First-principles data

AlCrAsO6 (space group P-31c)
functional: r2SCAN+U
volume: 9.1 A^3/atom